Simulation summary

- amorphous Al2O3 with 7.2 OH per nm², reaction O-[C4H12NSi]* + MoF6 → O-MoF5* + [C4H12NSi]F at a full inhibitor layer of bis(dimethylamino)dimethylsilane (bound by SiMe2(NMe2)2 + H* → SiC4H12N* + C2H7N; 1.8 per nm²), less one molecule per cell,, 1.11 nm² cell: optB88-vdW//r²SCAN+rVV10 (remark: not checked against measurements; one patch of a glass that a learned potential made; other bonds change too; the slab has a lower form) energy of the adsorbed products relative to the separated reactants -1.57 eV, reaction energy including product desorption, relative to the separated reactants -0.55 eV
- clean p(2×2)-reconstructed Si0.5Ge0.5(100) surface with asymmetric dimers, reaction PCl3 → PCl2* + Cl*, supercell area of 1.22 nm²: r²SCAN+rVV10 (remark: not checked against measurements; one random arrangement of the alloy) energy of the adsorbed products relative to the separated reactants -2.87 eV
- loss of one H atom from adsorbed CH3NHCHCH2 to the Ni(111) surface, leaving CH3NHCCH2* and H*: rev-vdW-DF2 (remark: not checked against measurements) energy change of the surface reaction, each species adsorbed on its own 0.00 eV
- otherwise H-covered InN(0001)-2×2 with N adatoms, reaction NH2* + H* → NH3(g) (recombinative desorption) at an adatom and the nearest rest atom (N-H and In-NH2), 1.30 nm² cell: RPBE//r²SCAN+rVV10 (remark: not checked against measurements) energy of reaction to the adsorbed products (desorption not included) 1.31 eV
- otherwise H-covered Al0.25Ga0.75N(0001), reaction Mg(C5H5)2(g) + NH2* → NH(MgC5H5)* + C5H6(g) (exchange with a surface group; the two bonds swap partners) at a surface Ga atom, H on three top atoms in four, a neighbouring Ga bears H, 1.04 nm² cell: ωB97M-V//r²SCAN+rVV10 (remark: not checked against measurements; one random arrangement of the alloy; the surface rearranged as it relaxed) E_rxn (separated products vs. separated reactants) 0.13 eV, reaction energy ΔE, separated reactants → adsorbed products (before desorption) -0.47 eV, energy required to desorb the gaseous product 0.61 eV
- C–C bond cleavage in C2* to give 2 C* on Mo(111): r²SCAN+rVV10//rev-vdW-DF2 (remark: not checked against measurements) energy change of the surface reaction, each species adsorbed on its own 0.82 eV
- the reaction IrCl(CO)3* + SiH3* → Ir(CO)3* + SiH3Cl* on Ir(111): optB88-vdW//rev-vdW-DF2 (remark: this method puts whole depositions too far uphill) energy change of the surface reaction, each species adsorbed on its own 0.62 eV
- amorphous TiO2 with 4.1 OH per nm², reaction Ru(tmm)(CO)3 → Ru(tmm)(CO)2* + CO (Ru(tmm)(CO)3 = tricarbonyl(trimethylenemethane)ruthenium) at a full inhibitor layer of acetylacetone (enol) (bound by Hacac + OH* → C5H7O2* + H2O; 2.0 per nm²), 1.46 nm² cell: r²SCAN+rVV10 (remark: not checked against measurements; one patch of a glass that a learned potential made) energy of the adsorbed products relative to the separated reactants 0.52 eV, reaction energy including product desorption, relative to the separated reactants 0.74 eV
- splitting of chemisorbed SiHCl3 into adsorbed SiCl3 and a hydrogen adatom on Si-terminated CoSi2(111): rev-vdW-DF2 (remark: not checked against measurements) energy change of the surface reaction, each species adsorbed on its own -1.03 eV
- Si(100)-(2×1), with one Cl on each dimer atom, etch step (*Si)GeCl3 + Cl2(g) → *SiCl + GeCl4(g) (Cl2 breaking the last Ge-Si back bond; once the site has reacted with 2 Cl2; Ge in place of the reacting Si atom), 1.18 nm² cell: r²SCAN+rVV10 (remark: not checked against measurements; includes the strain of a crowded layer) reaction energy at infinite separation of both reactants and products -3.75 eV
- methyl-terminated amorphous SiO2 with residual OH (2.8 Si-CH3 and 1.4 OH per nm²), a model of SiOCH, reaction O-H* + Ge2H6 → O-GeH3* + GeH4, supercell area of 1.45 nm²: r²SCAN+rVV10 (remark: not checked against measurements; one patch of a glass that a learned potential made; the slab may have a lower form) energy of the adsorbed products relative to the separated reactants -0.39 eV, reaction energy including product desorption, relative to the separated reactants -0.07 eV, energy of desorption of the volatile product 0.32 eV
- a-Si4O5N2, reaction Si-N + NH3 → Si-NH2 + H-N of one molecule with one Si-N bond, single representative site, d(Si–N) = 1.71 Å, attacked Si coordination: 1 O + 3 N, leaving N coordination: 3 Si, ∠Si–N–Si = 113° and 119° to the breaking bond: PBE0-D3(BJ) on r²SCAN+rVV10 geometries (remark: the same calculation in r2SCAN+rVV10 missed its lab check on reaction energies; a learned potential made the glass; the attacked bond doesn't fully break) energy of the product minus that of the free molecule plus the empty glass 1.64 eV